First-principles data

compound  system  method  remark  result
Si-N cleavage reaction in the SiN_x wet etch by aqueous H3PO4 (model cluster Si(NH2)F2-NH2)  3 further explicit waters, etchant at 1 mol/L, associative path  ωB97M-V/SMD//B3LYP-D4  this method missed its lab check  relative Gibbs energy of intermediate 4 (adduct, 25 °C, separated reactants taken as zero) -53.5 kJ mol⁻¹; ΔG (separated reactants → TS4, Si–O bond forms, T = 25 °C) -35.9 kJ mol⁻¹; ΔG(INT5, adduct) at 25 °C relative to separated reactants -76.9 kJ mol⁻¹; free-energy change for forming the sixth intermediate (adduct) from the separated reactants at 25 °C -93.2 kJ mol⁻¹; Gibbs energy of the sixth activated complex (Si-N cleavage) minus the summed Gibbs energies of the isolated reactants at 25 °C -38.6 kJ mol⁻¹; ΔGPC relative to isolated reactants (T = 25 °C) -101.3 kJ mol⁻¹
SiF3–OSiH3 + H2O (aqueous Si–O cleavage assisted by NH3, SiO2 cluster model)  3 further explicit waters, etchant at 1 mol/L, associative path  PBE0-D3(BJ)/SMD//B3LYP-D4  this method missed its lab check  relative Gibbs energy of intermediate 4 (adduct, 25 °C, separated reactants taken as zero) 11.1 kJ mol⁻¹; ΔGPC relative to isolated reactants (T = 25 °C) -30.2 kJ mol⁻¹
HF-assisted hydrolysis of the Si–N bond in the silicon nitride cluster model Si(NH2)3-NH2 in aqueous solution  3 further explicit waters, etchant at 1 mol/L, associative path  r²SCAN-D4/SMD//B3LYP-D4  this method missed its lab check  relative Gibbs energy of intermediate 4 (adduct, 25 °C, separated reactants taken as zero) -22.4 kJ mol⁻¹; ΔG(TS3, 2 H transfers) vs. separated reactants at 25 °C -20.8 kJ mol⁻¹; ΔG(INT5, adduct) at 25 °C relative to separated reactants -78.9 kJ mol⁻¹; G(TS4) − G(separated reactants) for Si-N cleavage at 25 °C -38.5 kJ mol⁻¹; ΔGPC relative to isolated reactants (T = 25 °C) -122.0 kJ mol⁻¹
the aqueous cleavage of the Si-N bond of SiF3-NHSiH3 (a cluster model of silicon nitride) by F⁻ with NH4⁺  3 further explicit waters, etchant at 1 mol/L, its parts already together, associative path  ωB97M-V/C-PCM//B3LYP-D4  this method missed its lab check  relative Gibbs energy of intermediate 4 (adduct, 25 °C, separated reactants taken as zero) -55.1 kJ mol⁻¹; Gibbs free energy at 25 °C of the fifth transition structure (breaking Si–N bond) referenced to the infinitely separated reactants -35.1 kJ mol⁻¹; ΔGPC relative to isolated reactants (T = 25 °C) -53.3 kJ mol⁻¹
the aqueous cleavage of the Si-O bond of Si(NH2)3-OSiH3 (a cluster model of silicon oxynitride) by water (helped by H3PO4)  3 further explicit waters, etchant at 1 mol/L, associative path  LC-ωPBE-D3(BJ)/SMD//B3LYP-D4  this method missed its lab check  relative Gibbs energy of intermediate 4 (adduct, 25 °C, separated reactants taken as zero) -54.3 kJ mol⁻¹; Gibbs energy of the fifth transition state relative to the separated reactants (Si-O forms and H transfer, 25 °C) -29.9 kJ/mol; ΔG(INT5, adduct) at 25 °C relative to separated reactants -95.2 kJ mol⁻¹; Gibbs energy of the sixth transition state relative to the separated reactants (Si-O breaks and H transfer, 25 °C) -22.7 kJ/mol; ΔGPC relative to isolated reactants (T = 25 °C) -54.7 kJ mol⁻¹
aqueous cleavage of the Si-N bond of Si(NH2)2F-NHSiH3 (a cluster model of silicon nitride) by NH2OH (by its O)  3 further explicit waters, etchant at 1 mol/L, associative path  LC-ωPBE-D3(BJ)/SMD//B3LYP-D4  this method missed its lab check  relative Gibbs energy of intermediate 4 (adduct, 25 °C, separated reactants taken as zero) 1.5 kJ mol⁻¹; Gibbs energy of the fifth transition state relative to the separated reactants (Si-O forms, 25 °C) 34.7 kJ/mol; ΔG(INT5, adduct) at 25 °C relative to separated reactants -43.7 kJ mol⁻¹; free-energy change for forming the sixth intermediate (adduct) from the separated reactants at 25 °C 9.6 kJ mol⁻¹; Gibbs free energy of intermediate 7 (adduct) relative to the separated reactants at 25 °C 2.7 kJ mol⁻¹; Gibbs energy of the eighth transition state relative to the separated reactants (Si-N breaks, 25 °C) 8.6 kJ/mol